Within DFT (PBEsol), tetragonal VNbO₄ (No. 113) is found to have a ΔE_f of -2.6 eV/atom.